Relaxed structures from a DFT study of Sr on Hf's site next to Sr on Hf's site in HfZrO4 (Pc); polar orthorhombic phase, Hf and Zr in alternate (001) planes

They can include metastable forms, forms that only their symmetry keeps from distorting, and reference structures, such as a clean host or a free molecule. Many lattices were held, and may come from another functional. Learned potentials proposed many of the starting structures, and made any amorphous part.

A supercell with the defect (22 Hf, 96 O, 2 Sr and 24 Zr atoms, charge -1, net moment 1 μB), relaxed in HSE06:
144
Lattice="-5.2731 -10.1022 5.0861 -5.25 5.0511 -10.1482 5.2808 -5.0511 -10.1641" pbc="T T T"
Zr -0.146 -1.222 -17.741
O -1.25 -4.789 -16.579
O -1.392 0.2 -16.422
O -0.697 -2.182 -15.905
Sr -2.58 -6.44 -15.229
Hf 0.16 -3.923 -15.242
Hf -2.432 -1.184 -15.194
O -3.809 -0.139 -13.963
O -3.984 -5.127 -13.891
O -1.167 -4.832 -13.912
O -1.191 0.19 -13.924
O 0.709 -2.868 -13.412
O -4.537 -2.788 -13.448
O -1.924 -2.159 -13.393
O -4.421 -7.793 -13.166
O -1.81 -7.32 -13.121
Zr -5.43 -6.164 -12.664
Zr -0.166 -6.24 -12.683
Zr -2.77 -3.894 -12.719
Zr 2.448 -3.882 -12.726
Zr -0.157 -1.191 -12.682
Zr -2.78 1.221 -12.671
Zr -2.823 -8.953 -12.615
O 3.711 -5.011 -11.505
O -1.379 -9.943 -11.404
O -4.006 -5.24 -11.379
O 1.18 -5.205 -11.415
O -1.415 -4.846 -11.39
O -4.03 -0.131 -11.398
O -1.423 0.207 -11.383
O -4.054 -10.31 -11.342
O 1.995 -2.87 -10.864
O -3.328 -2.834 -10.903
O -5.961 -2.188 -10.894
O -3.374 2.323 -10.906
O -5.972 -7.231 -10.826
O -0.684 -2.174 -10.849
O -3.302 -7.987 -10.682
O -0.655 -7.184 -10.742
Hf 0.204 -8.898 -10.174
Hf 0.166 -3.888 -10.156
Hf -5.019 -3.849 -10.168
Hf -2.471 -11.292 -10.146
Hf -5.099 -8.935 -10.122
Hf 2.758 -6.267 -10.134
Hf -2.439 -6.24 -10.147
Hf -2.437 -1.171 -10.143
Hf -5.081 1.201 -10.131
O -1.225 -9.868 -8.917
O -3.83 -5.255 -8.882
O 1.355 -5.256 -8.9
O -6.424 -4.88 -8.942
O -1.215 -4.854 -8.885
O -3.803 -0.17 -8.897
O -6.439 0.13 -8.948
O -1.197 0.182 -8.875
O -3.838 -10.317 -8.847
O 3.849 -5.051 -8.729
O -1.906 -12.29 -8.364
O 0.717 -7.924 -8.379
O 3.365 -7.365 -8.408
O -4.507 -2.871 -8.404
O 0.738 -2.856 -8.366
O -7.188 -2.154 -8.373
O -4.593 -7.977 -8.269
O -7.185 -7.212 -8.346
O -1.959 -7.195 -8.278
O -1.906 -2.175 -8.344
O -4.554 2.137 -8.321
Zr -0.123 -11.223 -7.794
Zr -7.906 -3.921 -7.801
Zr 2.512 -8.968 -7.586
Zr -2.833 -8.897 -7.628
Zr -0.157 -6.259 -7.63
Zr -5.393 -6.236 -7.605
Zr -2.761 -3.883 -7.621
Zr 2.451 -3.92 -7.608
Zr -5.393 -1.179 -7.607
Zr -0.152 -1.184 -7.599
Zr -2.782 1.174 -7.601
O 1.114 -10.17 -6.48
O -6.586 -4.94 -6.405
O -4.076 -10.278 -6.295
O -1.453 -9.912 -6.314
O -3.982 -5.268 -6.345
O 1.23 -5.252 -6.339
O -1.372 -4.867 -6.34
O -3.981 -0.227 -6.334
O -1.384 0.191 -6.333
O -9.087 -4.953 -6.247
O -5.882 -2.344 -5.972
O -0.735 -11.793 -5.858
O -3.338 -7.939 -5.758
O 1.934 -7.912 -5.781
O -0.72 -7.257 -5.799
O -5.972 -7.248 -5.759
O -8.605 -3.628 -5.84
O -3.278 -2.897 -5.797
O 1.912 -2.86 -5.813
O -0.698 -2.185 -5.796
O -3.353 2.177 -5.79
Hf 0.183 -8.93 -5.068
Hf -2.427 -6.238 -5.086
Hf -5.039 -3.898 -5.105
Hf 0.185 -3.879 -5.082
Hf -2.45 -1.177 -5.1
Hf -2.586 -11.223 -5.016
Hf -5.112 -8.909 -5.043
Hf -7.675 -6.184 -4.992
Sr -0.206 -13.797 -4.915
O -3.884 -10.27 -3.753
O -1.308 -9.864 -3.81
O -3.824 -5.266 -3.824
O -6.443 -4.867 -3.823
O -1.198 -4.864 -3.837
O -3.834 -0.198 -3.829
O -1.205 0.187 -3.829
O -9.109 -5.34 -3.688
O -1.864 -12.356 -3.353
O -4.513 -2.865 -3.323
O 0.69 -2.864 -3.273
O -1.892 -2.187 -3.302
O -4.565 -7.921 -3.23
O -7.167 -7.247 -3.243
O -1.939 -7.188 -3.241
Zr -2.806 -3.892 -2.579
Zr -2.79 -8.88 -2.512
Zr -5.419 -6.222 -2.52
Zr -0.135 -6.204 -2.543
Zr -0.26 -1.217 -2.546
O -1.417 -9.911 -1.258
O -4.021 -5.237 -1.292
O -1.4 -4.827 -1.288
O -4.038 -10.281 -1.234
O -3.365 -2.865 -0.785
O -3.337 -7.922 -0.662
O -5.971 -7.235 -0.671
O -0.705 -2.16 -0.717
Hf -2.454 -11.308 -0.014
Hf -5.088 -8.927 0.02
Hf -2.421 -6.197 -0.043
O -3.83 -5.23 1.193
O -3.847 -10.325 1.284
O -4.532 -7.928 1.845
